DFT results

crystal  symmetry  system  theory  remark  result
NbAs2  C2/m  electrons  r2SCAN + SOC  The undoped crystal's own electrons and holes change the coefficient by 10 μV/K or more up to 10²⁰ per cm³ at 300 K, up to 10²⁰ at 600 K and up to 10²⁰ at 900 K, and the second set's often at heavier doping and lower temperature too. Those values, of which some even have their sign reversed, hang on the overlap, and on giving electrons and holes the same relaxation time. r2SCAN can close a real gap. HSE06 gives these bands no gap  S at carrier concentration 1e+18 cm⁻³ and T = 900 K -20 μV K⁻¹; S at carrier concentration 1e+19 cm⁻³ and T = 900 K -21 μV K⁻¹; S at carrier concentration 1e+20 cm⁻³ and T = 900 K -36 μV K⁻¹; S at carrier concentration 1e+21 cm⁻³ and T = 900 K -68 μV K⁻¹
monoclinic Ag2 Hg1 Se3 Sn1 Te1  Cm, #8  mobile holes (h⁺)  r2SCAN + SOC  The undoped crystal's own electrons and holes change the coefficient by 10 μV/K or more up to 10¹⁹ per cm³ at 300 K, up to 10²⁰ at 600 K and up to 10²⁰ at 900 K, and the second set's often at heavier doping and lower temperature too. Those values, of which some even have their sign reversed, hang on the gap, and on giving electrons and holes the same relaxation time. r2SCAN can close a real gap. HSE06 gives these bands a gap of 0.23 eV  S at carrier concentration 1e+18 cm⁻³ and T = 600 K -29 μV K⁻¹; S at carrier concentration 1e+19 cm⁻³ and T = 600 K 40 μV K⁻¹; S at carrier concentration 1e+20 cm⁻³ and T = 600 K 182 μV K⁻¹; S at carrier concentration 1e+21 cm⁻³ and T = 600 K 96 μV K⁻¹
wolframite-type GaTaO4  P2/c, #13  -  r²SCAN  -  average on-site IFC (Ga) 244 N/m; average on-site IFC (Ta) 531 N/m; average on-site IFC (O) 248 N/m
tetragonal As2 Ni4 Sb2 Zr3  I-42m, #121  electrons as charge carriers  HSE06 + SOC  -  (S²σ/τ)_max at T = 300 K 12 ×10¹⁰ W/(m K² s); (S²σ/τ)_max at T = 600 K 36 ×10¹⁰ W/(m K² s); (S²σ/τ)_max at T = 900 K 64 ×10¹⁰ W/(m K² s)
BaBiMgF7  P21/c  at 300 K  r²SCAN  -  cutoff frequency for 50% of the phonon heat transport in 100 nm grains 32 cm⁻¹; cutoff frequency for 90% of the phonon heat transport in 100 nm grains 303 cm⁻¹
CrB-type YGe  -  -  r²SCAN  -  formation energy -1.0 eV atom⁻¹
monoclinic As4 Ba3 Mg2  C2/m, #12  T = 300 K  r2SCAN+rVV10  -  third- to second-order force ratio F3/F2 in percent at classical thermal displacements 20; percent 4-phonon contribution to τ⁻¹ of heat-carrying phonons 9; percentage contribution of tunneling to thermal conductivity 4
trigonal Mo3 S2 Se4  P3m1, #156  -  r2SCAN and r2SCAN+rVV10  -  high-frequency dielectric constant 12.0; phonon contribution to the static permittivity 0.23; index of refraction (n) 3.46; birefringence 1.531; sub-gap reflectivity R 0.305; electronic dipole polarizability 34.4 Å³ per formula unit
monoclinic Ag1 F8 Ni2 Zn1  C2/m, #12  T = 300 K  r2SCAN+U  -  lattice thermal conductivity along the a axis 4.4 W/(m·K); b-axis lattice thermal conductivity 3.9 W/(m·K); κL along c 5.1 W/(m·K)
K2S5  P212121  electrons  r2SCAN + SOC  -  S at carrier concentration 1e+18 cm⁻³ and T = 300 K -594 μV K⁻¹; S at carrier concentration 1e+19 cm⁻³ and T = 300 K -397 μV K⁻¹; S at carrier concentration 1e+20 cm⁻³ and T = 300 K -212 μV K⁻¹; S at carrier concentration 1e+21 cm⁻³ and T = 300 K -58 μV K⁻¹
MgSc2Te4  Fd-3m  -  r²SCAN  -  thermal-expansion term (dE_g/dT)_TE at 300 K 0.04 meV/K; lattice expansion contribution to the zero-point renormalization of the band gap 7 meV; thermal expansion contribution to the band gap renormalization at 300 K (including zero-point expansion) 15 meV
orthorhombic As3 Ga5 S3  Pmm2, #25  T = 600 K  r²SCAN  -  median speed of the phonons responsible for heat conduction along the easiest heat-flow direction 2.0 km s⁻¹; median heat-carrier lifetime in the most thermally conductive direction 19 ps
tetragonal Nb3 Se2  I4/mmm, #139  -  r²SCAN  -  rms Fermi velocity √⟨v_F²⟩ 0.63 ×10⁶ m/s; logarithmic average phonon frequency ω_log 17 meV; coupling-weighted RMS phonon energy 20 meV; electron-phonon coupling constant λ times mean square phonon energy 160 meV²; phonon energy at which the cumulative electron-phonon coupling λ(ω) reaches half its total 18 meV; energy of the highest-frequency phonon mode 35 meV
triclinic La2 O9 Ti3  P-1, #2  mobile holes (h⁺)  r2SCAN + SOC  -  (S²σ/τ)_max at T = 300 K 7.6 ×10¹⁰ W/(m K² s); (S²σ/τ)_max at T = 600 K 9.6 ×10¹⁰ W/(m K² s); (S²σ/τ)_max at T = 900 K 11 ×10¹⁰ W/(m K² s)
triclinic Cu3 F6 Ni1  P-1, #2  -  r2SCAN+U  -  average on-site IFC (Cu) 152 N/m; average on-site IFC (Ni) 224 N/m; average on-site IFC (F) 110 N/m
cubic H3 Na1 Ni1  Pm-3m, #221  -  r²SCAN  -  shortest Ni–H distance 1.70 Å; shortest Na–H distance 2.40 Å
tetragonal Ga5 Mn2  P4/mbm, #127  T = 300 K  r²SCAN  -  median group velocity vg of the heat carriers in the most thermally resistive direction 1.7 km s⁻¹; τ_median of heat carriers along the axis of smallest κ 6.1 ps
Cu2HgSnTeS3  Cm  at 300 K  r²SCAN  -  median heat-carrier MFP 46 nm; median speed of heat-carrying phonons 1.7 km s⁻¹; κ-weighted median phonon relaxation time 24 ps
LaScS3  Pnma  -  r²SCAN  -  cV(298 K) 0.409 kJ/(kg K)
rhombohedral Au1 F1 O1  R-3, #148  T = 600 K  r²SCAN  -  lattice thermal conductivity κL of an individual 100 nm crystallite along the a axis 1.0 W/(m·K); intragranular κ_lat along the b axis (grain size 100 nm) 1.0 W/(m·K); κL ∥ c (within one 100 nm grain) 0.89 W/(m·K)
monoclinic Eu1 O4 Ta1  P2/c, #13  -  r2SCAN and HSE06  -  centre of the most intense infrared absorption band 628 cm⁻¹; intensity of the strongest IR band 1375 km/mol; sum of IR intensities 6524 km/mol; maximum polar LO phonon wavenumber 833 cm⁻¹
monoclinic N1 Te3 Y3  P2_1/c, #14  -  r2SCAN + SOC  -  intrinsic σ/τ at 900 K 0.0020 ×10¹⁸ per Ω m s
rhombohedral B3 O9 Sr3 Y1  R-3, #148  mobile holes (h⁺)  HSE06 + SOC  The holes are so heavy that they may hop rather than move in bands, which the calculation assumes  S at carrier concentration 1e+18 cm⁻³ and T = 600 K 816 μV K⁻¹; S at carrier concentration 1e+19 cm⁻³ and T = 600 K 618 μV K⁻¹; S at carrier concentration 1e+20 cm⁻³ and T = 600 K 419 μV K⁻¹; S at carrier concentration 1e+21 cm⁻³ and T = 600 K 218 μV K⁻¹
Sr2La2CoW2O12  R-3m  -  r2SCAN+U  -  percent expansion of the a axis for 1% volume expansion 0.30; per cent change in c-axis length for a unit-cell volume change of 1 per cent 0.40
tetragonal Br1 O1 Pr1  P4/nmm, #129  mobile holes (h⁺)  r2SCAN + SOC  -  S at carrier concentration 1e+18 cm⁻³ and T = 900 K 794 μV K⁻¹; S at carrier concentration 1e+19 cm⁻³ and T = 900 K 596 μV K⁻¹; S at carrier concentration 1e+20 cm⁻³ and T = 900 K 398 μV K⁻¹; S at carrier concentration 1e+21 cm⁻³ and T = 900 K 207 μV K⁻¹
Li4Y3BiSe8  R-3m  -  r²SCAN  -  phonon contribution to the Helmholtz free energy (T = 50 K) 25 meV atom⁻¹; phonon contribution to the Helmholtz free energy (T = 100 K) 20 meV atom⁻¹; phonon contribution to the Helmholtz free energy (T = 200 K) -2 meV atom⁻¹; phonon contribution to the Helmholtz free energy (T = 298 K) -36 meV atom⁻¹; phonon contribution to the Helmholtz free energy (T = 600 K) -183 meV atom⁻¹; phonon contribution to the Helmholtz free energy (T = 1000 K) -438 meV atom⁻¹
Sb2Te3  C2/m  holes  r2SCAN + SOC  The undoped crystal's own electrons and holes change the coefficient by 10 μV/K or more up to 10¹⁹ per cm³ at 600 K and up to 10²⁰ at 900 K, and the second set's often at heavier doping and lower temperature too. Those values, of which some even have their sign reversed, hang on the gap, and on giving electrons and holes the same relaxation time. r2SCAN usually makes a gap too narrow. HSE06 gives these bands a gap of 0.38 eV  S at carrier concentration 1e+18 cm⁻³ and T = 300 K 368 μV K⁻¹; S at carrier concentration 1e+19 cm⁻³ and T = 300 K 194 μV K⁻¹; S at carrier concentration 1e+20 cm⁻³ and T = 300 K 98 μV K⁻¹; S at carrier concentration 1e+21 cm⁻³ and T = 300 K 30 μV K⁻¹
dolomite-type BaSn(BO3)2  -  -  r²SCAN  -  maximum phonon frequency 1383 cm⁻¹; highest longitudinal-optic mode frequency at the Brillouin zone centre 1383 cm⁻¹; phonon band centre 506 cm⁻¹; Debye temperature ΘD based on the mean phonon frequency ⟨ω⟩ 970 K; width of the widest forbidden frequency range between phonon bands 231 cm⁻¹; energy of zero-point lattice vibrations 94.0 meV atom⁻¹
monoclinic Na3P3O6N3H3·H2O  C2, #5  -  r²SCAN  signs depend on the cell's orientation  piezoelectric constant e34 0.10 C m⁻²; piezoelectric constant e36 0.01 C m⁻²
Mn(OH)Cl  Pnma  -  r2SCAN+U+rVV10  -  formation energy relative to the convex hull 0.0 meV atom⁻¹; density 3.17 g/cm3
rhombohedral Se2 Tl1 Tm1  R-3m, #166  -  r2SCAN + SOC  -  undoped Seebeck coefficient at 900 K in the density-of-states scattering model 680 μV K⁻¹
rhombohedral ordered Mg0.5Cd0.5O  R-3m, #166  -  r²SCAN  -  rms displacement of Mg along c at 298 K 0.071 Å; rms vibrational amplitude of magnesium in a direction perpendicular to c at 298 K 0.073 Å; rms displacement of Cd along c at 298 K 0.069 Å; rms vibrational amplitude of cadmium in a direction perpendicular to c at 298 K 0.071 Å; rms displacement of O along c at 298 K 0.074 Å; rms vibrational amplitude of oxygen in a direction perpendicular to c at 298 K 0.075 Å